According to r²SCAN+rVV10, C4H16I4N2O2Sn (space group P21/c, No. 14) has a ⟨q_Bader⟩(N) of -1.12 e, a ⟨q_Bader⟩(H) of 0.28 e, a ⟨q_Bader⟩(Sn) of 0.97 e, a ⟨q_Bader⟩(C) of 0.39 e, a ⟨q_Bader⟩(O) of -1.17 e and a ⟨q_Bader⟩(I) of -0.61 e. At the DFT-r2SCAN level, barium gadolinium oxide (Ba3Gd4O9) (space group R32, No. 155) shows a Bader volume averaged over Ba sites of 26.0 Å3, a Bader volume averaged over Gd sites of 15.1 Å3 and a Bader volume averaged over O sites of 16.1 Å3.